Calculations on CaBaHfZrO6 (Pm) with r2SCAN meta-GGA (remark: doubtful: the cell and its end members may not have kept one structure) yield an energy of mixing from CaBaHf2O6 and CaBaZr2O6 in the Amm2 structure of 0.872 meV/atom.